With HSE03, we obtain for a slab model of the (001) surface of yttrium mononitride (~7 Å thick, outermost Y replaced by Gd) a calculated bandgap of 0.33 eV.
With PBE0, we obtain for CdCl8Mg2Zn in P-1, #2 a calculated bandgap of 6.33 eV.
With PW91, we obtain for a slab model of the (110) surface of AlRu (~8 Å thick, outermost Al replaced by Zr) a calculated bandgap of 0.00 eV.
With DFT (PBEsol), we obtain for CaIn4La3 in I4mm, #107 a calculated bandgap of 0.00 eV.
With DFT (PBEsol), we obtain for Mn2Fe4CoNi in P4mm a calculated bandgap of 0.00 eV.
Calculations on IrO8Pt2Rh in Immm, #71 with SCAN yield a calculated bandgap of 0.00 eV.
With SCAN, we obtain for AlAs3In4P2 in C2, #5 a calculated bandgap of 0.84 eV.
With rVV10+SOC, we obtain for an isolated sheet of InSbSeTe2 in R3m, #160 (layer number N = 1) a calculated bandgap of 0.27 eV.